Calculated properties

PbZnCs₂Cl₆ [#225]
functional: DFT-r2SCAN
me*: 0.35 m0

RhPdZnGa [F-43m]
functional: MACE-MPA-0 (machine-learned potential)
softest optical mode frequency at q = 0 (negative if unstable): 140.5 cm-1

CdMg₂O₃ [#164], under 4 GPa pressure
functional: r²SCAN+rVV10
calculated VBM–CBM gap: 2.80 eV

MgCd2ZnSO3 [Pm], +1.6% uniaxial strain along [010], other dimensions held
functional: HSE12s
calculated VBM–CBM gap: 1.96 eV

Ta4WCr [P4/mmm]
functional: DFT-PBEsol
calculated VBM–CBM gap: 0.00 eV

AlNaPH [#186]
functional: DFT-r2SCAN
softest optical mode frequency at q = 0 (negative if unstable): 82.84 cm-1
orientationally averaged electronic relative permittivity εr,∞: 5.235
static refractive index n(0) averaged over directions: 2.288
birefringence (ne − no): -0.358

SnBe₂SiAs₄ [#82], under biaxial strain of +1.6% in the (110) plane, other dimensions fixed
functional: DFT-PBEsol
remark: without LO-TO splitting
highest optical phonon frequency at Γ: 532 cm-1

AuNb₃ [#223]
functional: DFT-r2SCAN
K0: 194 GPa